DFT results

HZO (Pc), C replacing O next to Sr replacing Hf, polar orthorhombic phase, Hf and Zr in alternate (001) planes, charge 0, on the O site with 2 Zr at 2.04 to 2.16 Å and 1 Hf at 2.13 Å, atom: Sr with 7 O at 2.26 to 2.87 Å, part of the defect by r2SCAN ΔSCF (remark: such values missed their lab check, which had only other elements) -> ΔE_B(Sr 3d) relative to Sr_Hf (q = -2) 0.68 eV, initial-state contribution to the Sr 3d core-level shift relative to substitutional Sr on the Hf site in charge state -2 0.70 eV, final-state component of the Sr 3d CLS (vs. Sr_Hf with q = -2) -0.02 eV